## Sc5AlN6 (C2/m), +3% biaxial strain in the (001) plane
LDA (VWN) results
computed E_g: 0.00 eV

## β-NaS (P63/mmc), +3% biaxial strain in (11-20), no Poisson relaxation
PBEsol results
remark: doubtful
directionally averaged hole effective mass (harmonic mean): 0.930 m_e

## Na2Zn3Te4 (P-43m)
LDA results
remark: without LO-TO splitting
highest Γ-point phonon frequency: 282 cm⁻¹

## ordered CdSe0.5Te0.5 (P3m1)
PBE results
remark: doubtful: the gap is so narrow that the bands may be crossed or inverted
computed E_g: 0.14 eV

## Hf4TaC5 (I4/mmm)
MS2 results
N(E) within ~0.2 eV of E_F: 0.175 states/eV per atom

## BAl2AsSb2 (P3m1)
PBE results
shear modulus (VRH average): 39.62 GPa
aggregate Young's modulus Y (VRH): 98.41 GPa
C11: 117.4 GPa
C12: 32.38 GPa
C13: 31.16 GPa
C33: 151.2 GPa

## BaTaAu4Al4 (P4mm)
PET-OMat-S (machine-learned potential) results
lowest zone-center optical phonon frequency (negative if imaginary): 26.19 cm⁻¹

## MgZn2O3 (Cmc21), uniaxial strain ∥ [010]: -3%
rigid-ion Morse (force field) results
E_strained − E_unstrained: 3.117 meV/atom
stress along the uniaxial loading direction (positive for tension): -2.728 GPa